Simulation summary

[r2SCAN+rVV10] Cs2PtGe3 in #189: calculated density = 5.79 g/cm^3, decomposition energy (negative if stable) = 86 meV per atom, atomization energy per atom = 3.60 eV atom⁻¹, DOS at E_F = 0.37 per eV per atom
[r2SCAN+rVV10] MgBeF4(10-10) in #152: E_surf = 0.55 J/m2
[DFT (r2SCAN)] LiSrBiMoO6 in #4: calculated density = 6.19 g/cm^3, decomposition energy (negative if stable) = 65 meV per atom, atomization energy per atom = 5.07 eV atom⁻¹
[hybrid DFT (HSE06)] calcium ferrite-type MgAl2O4 in Pnma: calculated minimum direct band gap = 7.18 eV
[DFT (r2SCAN)] MnGe16MoSi6O48(100) in #1: E_surf = 1.16 J/m2
[DFT (r2SCAN)] CoNi2Cu4(0001) in #166: E_ad of H using r²SCAN = -0.31 eV, E_ad of S using r²SCAN = -1.21 eV, difference in adsorption energies (H minus S) at the r²SCAN level = 0.91 eV
[DFT (r2SCAN)] Sc3HfN in #166 (remark: the magnetic order is undecided): maximum local magnetic moment = 0.49 μB, magnitude of the spin polarisation of the Fermi-level density of states = 0.00 %, energy of the lowest non-ferromagnetic order relative to the ferromagnetic state = -6 meV per magnetic atom
[DFT (r2SCAN)] YOsIr(211) in #38: E_surf = 2.05 J/m2